{"formula": "SrCaN", "sg": "R3m", "xc": "phonons alone in PBEsol, at 300 K", "electron mean free path at 300 K [nm]": 31.7}
{"formula": "rhombohedral Ag2 Li2 Pd1", "sg": "R3̄m", "xc": "phonons alone in r²SCAN, at 300 K", "electron mean free path at 300 K [nm]": 29.6}
{"formula": "tetragonal Al3 Mg1 Rh4", "sg": "P4/mmm", "xc": "phonons alone in PBEsol, at 300 K", "electron mean free path at 300 K [nm]": 60.8}
{"formula": "cubic Cl3 Y3 Zn1", "sg": "Pm3̄m", "xc": "phonons alone in PBEsol, at 300 K", "electron mean free path at 300 K [nm]": 29.0}
{"formula": "hexagonal Pt1 Re3", "sg": "P6₃/mmc", "xc": "phonons alone in PBEsol, at 300 K", "electron mean free path at 300 K [nm]": 22.9}
{"formula": "hexagonal Be3 Ni2 Y1", "sg": "P6/mmm", "xc": "phonons alone in PBEsol, at 300 K", "electron mean free path at 300 K [nm]": 7.1}
{"formula": "tetragonal Cu2 Se2 Tl1", "sg": "I4/mmm", "xc": "phonons alone in PBEsol, at 300 K", "electron mean free path at 300 K [nm]": 6.7}
{"formula": "BaPdHg", "sg": "P63/mmc", "xc": "phonons alone in PBEsol, at 300 K", "electron mean free path at 300 K [nm]": 9.7}
{"formula": "tetragonal Cu1 Ge2 La1 Ni1", "sg": "I4̄m2", "xc": "phonons alone in PBEsol, at 300 K", "electron mean free path at 300 K [nm]": 8.3}
{"formula": "orthorhombic Cl1 Li3 N1 Ni1", "sg": "Pmm2", "xc": "phonons alone in PBEsol, at 300 K", "electron mean free path at 300 K [nm]": 35.3}
{"formula": "Sr4Pt4GeP3", "sg": "R3", "xc": "phonons alone in r²SCAN, at 300 K", "electron mean free path at 300 K [nm]": 1.6}
{"formula": "orthorhombic C2 La1 Rh1", "sg": "Amm2", "xc": "phonons alone in r²SCAN, at 300 K", "electron mean free path at 300 K [nm]": 8.4}
{"formula": "tetragonal Ga5 Ni1 Sc1", "sg": "P4/mmm", "xc": "phonons alone in PBEsol, at 300 K", "electron mean free path at 300 K [nm]": 9.0}
{"formula": "ThCr2Si2-type LaIr₂Si₂", "xc": "phonons alone in PBEsol, at 300 K", "electron mean free path at 300 K [nm]": 9.0}
{"formula": "CaRuBH", "sg": "P4/nmm", "xc": "phonons alone in PBEsol, at 300 K", "electron mean free path at 300 K [nm]": 5.8}
{"formula": "hexagonal Mo1 N1", "sg": "P6₃/mmc", "xc": "phonons alone in r²SCAN, at 300 K", "electron mean free path at 300 K [nm]": 4.5}
{"formula": "Zr2SiAsPo2", "sg": "P-4m2", "xc": "phonons alone in PBEsol, at 300 K", "electron mean free path at 300 K [nm]": 13.9}
{"formula": "cubic As1 Mg1 Pd1", "sg": "F4̄3m", "xc": "phonons alone in PBEsol, at 300 K", "electron mean free path at 300 K [nm]": 5.7}
{"formula": "tetragonal Ac1 K2 Nb3 O9", "sg": "P4/mmm", "xc": "phonons alone in PBEsol, at 300 K", "electron mean free path at 300 K [nm]": 8.4}
{"formula": "tetragonal H1 Hf1", "sg": "P4₂/mmc", "xc": "phonons alone in PBEsol, at 300 K", "electron mean free path at 300 K [nm]": 6.2}
{"formula": "Lu2Os", "sg": "I4/mmm", "xc": "phonons alone in PBEsol, at 300 K", "electron mean free path at 300 K [nm]": 21.3}
{"formula": "tetragonal As1 Au1 Ba1 Li1 Sb1", "sg": "P4/nmm", "xc": "phonons alone in PBEsol, at 300 K", "electron mean free path at 300 K [nm]": 8.7}
{"formula": "tetragonal B2 Tc1 Ti2", "sg": "P4/mbm", "xc": "phonons alone in PBEsol, at 300 K", "electron mean free path at 300 K [nm]": 22.0}
{"formula": "orthorhombic Cu1 Ni1 Zn1", "sg": "Imm2", "xc": "phonons alone in PBEsol, at 300 K", "electron mean free path at 300 K [nm]": 21.6}